Calculated properties

- SiCl(NH₂)₃ + NH₃ → Si(NH₂)₄ + HCl (gas-phase protonolysis): CCSD(T)//ωB97X-D3(BJ) (remark: the same calculation in ωB97M-V missed its lab check on activation energies) enthalpy of the singlet transition state for step 1 of 2 relative to the separated reactants at 298 K 29.0 kJ mol⁻¹
- atomic I adsorbate on the Si termination of TaSi₂(10-12) after preadsorption of N(CH₃)₂ to a surface density of 3.9 per nm², slab area 1.53 × 10⁻¹⁴ cm² per cell: r2SCAN+rVV10//rev-vdW-DF2 (remark: the same calculation in rev-vdW-DF2 missed its lab check on clean surfaces; the surface itself rearranges) coverage-induced change in adsorption energy from the clean surface (positive if weaker) 0.32 eV